Computed values

Calculations on SrZn2Sb2(11-20) surface (P-3m1) (film thickness 4.6 Å) with DFT (PBE) yield a mean distance to the nearest neighbour of 2.794 Å, a distance between the film's outermost nuclei of 2.755 Å and a shortest distance between two atoms of 2.665 Å. With DFT-LDA, we obtain for LaCo2Ge(11-20) surface (R-3m) (film thickness 8.1 Å) a work function of 3.76 eV. Calculations on wurtzite CdO(10-10) surface (P6_3mc) (film thickness 9.3 Å) with DFT-LDA yield a computed smallest direct gap of 0.306 eV. As measured, bulk CdO (Fm-3m) has a smallest direct gap of 2.3 eV (approximate). With WC, we obtain for ordered In0.4Ga0.6Sb(100) surface (Imm2) (film thickness 8.9 Å) an ionization energy of 4.48 eV. Calculations on Al3GaPAs2Sb (Cm) with HSE06+D3(BJ)-ATM yield a computed band gap of 1.18 eV. With r2SCAN+D3(BJ), we obtain for ordered In0.5Ga0.5P(11-20) surface (P3m1) (film thickness 8.0 Å) an ionization energy of 5.63 eV. With DFT-LDA, we obtain for a Bi atom occupying a Mo lattice site (Bi_Mo) (site 1 of 2) in ordered W0.25Mo0.75S2 (Imm2) (1/6 substitution) a computed gap between filled and empty levels of 0.000 eV. Calculations on the neutral O self-interstitial (O_i) in Cu2O (Pn-3m) (24 atoms per supercell) with PBE0 yield a computed gap between filled and empty levels of 0.000 eV, a net spin moment of the cell of 2 μB and a largest spin moment on one atom of 0.434 μB. Calculations on Mg2ZnO3 (P-3m1) with DFT-LDA yield a lattice constant a of 2.957 Å and a lattice constant c of 14.47 Å. Calculations on neutral antisite Si on the P sublattice (Si_P) (site 3 of 3) in a sheet of SiP (36 atoms per supercell) with DFT (PBEsol) (remark: doubtful) yield an electron affinity of 5.11 eV. Calculations on an O atom occupying a C lattice site (O_C) in Hf3CN2 (P-3m1) (1/4 substitution) with DFT (PBE) yield a density of states within about 0.4 eV of the Fermi level of 0.278 states/eV per atom. Calculations on a neutral Te vacancy (site 1 of 5) in Bi2Sb2STe5 (Cm) (30-atom cell, from the pure elements) with DFT-LDA (remark: doubtful: it includes the strain energy of another functional's geometry) yield a defect formation energy of 1.75 eV. Calculations on Mg2SnSiN4 (I-4) with DFT (PBEsol) yield a hole mass (harmonic mean over directions) of 1.062 m_e, a shear modulus (Hill average) of 76.65 GPa, a Young's modulus (Hill average) of 196.9 GPa, an elastic constant C11 of 226.8 GPa and an elastic constant C12 of 103.3 GPa. Calculations on a Pb atom occupying an Au lattice site (Pb_Au) in Rb3Au3Sb2 (R-3m) (1/12 substitution) with DFT (PBEsol) yield a lattice constant a of 6.306 Å, a lattice constant c of 22.03 Å, a mean distance from the doped site to its 2 nearest neighbours of 3.145 Å and a change in volume per atom of -0.321 %. With DFT (PBEsol), we obtain for the (010) surface of ZrTiO4 (P21/m) (7.2 Å film) a surface energy of 0.75 J/m2. Calculations on GdYN2 (P4/mmm) with DFT (PBEsol) yield a volume of 14.6 Å³/atom. Calculations on the (010) surface of orthorhombic PtSi (Pnma) (7.2 Å film) with RPBE (remark: doubtful: it includes the strain energy of another functional's geometry) yield a surface energy of 1.38 J/m2. With DFT (PBE), we obtain for Hf6C5(110) surface (C2/m) (film thickness 14.1 Å) a mean distance to the nearest neighbour of 2.204 Å, a distance between the film's outermost nuclei of 13.06 Å and a shortest distance between two atoms of 2.102 Å. Calculations on Ti3Cu2Al(010) surface (Pmmn) (film thickness 16.7 Å) with DFT-LDA yield a density of states within about 0.2 eV of the Fermi level of 0.819 states/eV per atom. Calculations on PtCdAl2(10-10) surface (P-3m1) (film thickness 14.2 Å) with DFT (PBE) yield a work function of 3.83 eV. Calculations on InGaPAs (Pmm2) with HSE06 hybrid DFT yield a computed band gap of 1.16 eV. Calculations on B8AsP3Sb4 (I-4m2) with DFT (PBEsol) yield a density of 5.216 g/cm³, a mean distance to the nearest neighbour of 2.065 Å, a lattice constant a of 6.913 Å, a lattice constant c of 9.878 Å, a mean distance from As to its 4 nearest neighbours of 2.096 Å and a mean distance from P to its 4 nearest neighbours of 2.020 Å. Calculations on the (311) surface of Ni (Fm-3m) (8.3 Å film) with DFT (PBE) yield a density of states within about 0.2 eV of the Fermi level of 1.559 states/eV per atom, a spin polarisation near the Fermi level of -78.23 % and a largest spin moment on one atom of 0.748 μB. With DFT (PBEsol), we obtain for MnFeCoNi (Pmm2) an energy of formation of 0.02 eV/atom. With DFT (PBEsol), we obtain for LaCuGe(11-20) surface (P6_3/mmc) (film thickness 8.6 Å) a work function of 3.46 eV. Calculations on a 2D slab of SnMoSSe3 (Cm) (1-layer-thick film) with PBE+D3(BJ) yield an energy of formation of -0.21 eV/atom. With PET-OMAD-S (machine-learned potential), we obtain for Ti2W3 (C2/m) (remark: without LO-TO splitting) a top optical phonon of 263 cm-1. With DFT (PBEsol), we obtain for a P atom occupying a N lattice site (P_N) (next to 6 Hf) in HfZrCN (R3m) (1/8 substitution) a density of states within about 0.4 eV of the Fermi level of 0.260 states/eV per atom. Calculations on a (10-10) thin film of AuCdSn2 (film thickness ~12 Å, plane indexed on the ordered lattice) with DFT (PBEsol) yield a work function of 4.15 eV. Calculations on Al2GeSiO7(010) surface (Cm) (film thickness 11.8 Å) with DFT (PBEsol) yield an ionization energy of 7.13 eV. With PBE0@PBE, we obtain for thortveitite-type In2Si2O7(110) surface (film thickness 15.6 Å) a computed band gap of 4.91 eV. With DFT (PBEsol), we obtain for HfTaRe (Imma) a lattice constant a of 5.283 Å, a lattice constant b of 5.474 Å, a lattice constant c of 7.501 Å, a density of 16.71 g/cm³, a mean distance to the nearest neighbour of 2.800 Å and a mean distance from Ta to its 6 nearest neighbours of 2.693 Å.